Q: What does scalar-relativistic r²SCAN give for the W + Ir system (two neutral atoms in free space) (lowest state found, impact parameter b = 0, vs. Ecm) (remark: not checked against measurements)?
A: The distance of closest approach (at 300 eV) is 0.990 Å, the distance of closest approach (at 1000 eV) is 0.765 Å and the distance of closest approach (at 3000 eV) is 0.582 Å.

Q: What does scalar-relativistic CCSD(T) give for an isolated pair of neutral Ge and Ru atoms (lowest electronic state found, head-on collision, by centre-of-mass energy) (remark: not checked against measurements)?
A: The distance of closest approach (at 1 eV) is 1.720 Å, the distance of closest approach (at 3 eV) is 1.662 Å, the distance of closest approach (at 10 eV) is 1.526 Å, the distance of closest approach (at 30 eV) is 1.336 Å and the distance of closest approach (at 100 eV) is 1.092 Å.

Task: estimate the scalar-relativistic PBE0 result for an isolated pair of neutral Sr and Rh atoms (lowest electronic state found, head-on collision, by centre-of-mass energy) (remark: not checked against measurements).
Answer: distance of closest approach (at 1000 eV) 0.665 Å and distance of closest approach (at 3000 eV) 0.472 Å

Task: estimate the scalar-relativistic Hartree-Fock result for the Li + B system (two neutral atoms in free space) (lowest state found, impact parameter b = 0, vs. Ecm) (remark: not checked against measurements).
Answer: distance of closest approach (at 1000 eV) 0.1213 Å and distance of closest approach (at 3000 eV) 0.0539 Å